Computed values

tetragonal Cs3BaHTe2 (space group No. 107), element: Ba by PET-MAD, harmonic (on a structure that the potential relaxed and DFT didn't) -> frequency of the softest zone-centre optic mode with a machine-learning interatomic potential (negative when imaginary) 29 cm^-1, highest zone-centre mode wavenumber from an ML force field neglecting LO/TO splitting 818 cm^-1, minimum phonon frequency over cell-doubling q-points with a machine-learned interatomic potential (negative values denote imaginary frequencies) -5 cm^-1, maximum phonon frequency (machine-learning potential) 865 cm^-1
monoclinic lithium tetrafluoroaluminate (LiAlF4) (space group No. 12) by r²SCAN -> high-frequency dielectric constant 1.58, minimum optical phonon frequency at q = 0 21 cm^-1, highest zone-centre phonon wavenumber with the longitudinal-optical (LO) correction 862 cm^-1